Te_S + V_S (same atomic plane) in a free-standing 2H-WS2 ML | dielectric-dependent range-separated hybrid r2SCAN | lowest-energy charge state for a mid-gap Fermi level 0.00 e | maximum stable charge state 0.00 e | stable charge state, min. -1 e
C on Se's site beside C on Se's site in the same plane in free-standing monolayer 2H-WSe2 | dielectric-dependent range-separated hybrid r2SCAN (remark: a charge is only barely stable) | lowest-energy charge state for a mid-gap Fermi level 0.00 e | maximum stable charge state 1 e | stable charge state, min. -2 e
Te replacing one S atom in an isolated Janus MoSSe monolayer of 2H type | hybrid DFT (HSE06) | lowest-energy charge state for a mid-gap Fermi level 0.00 e | only stable charge state q 0.00 e
As on Se's site in free-standing monolayer GaSe | hybrid DFT (HSE06) (remark: a charge is only barely stable) | lowest-energy charge state for a mid-gap Fermi level -1 e | maximum stable charge state 1 e | stable charge state, min. -1 e
Re adatom on free-standing monolayer 2H-MoS2 | rev-vdW-DF2 | lowest-energy charge state for a mid-gap Fermi level 0.00 e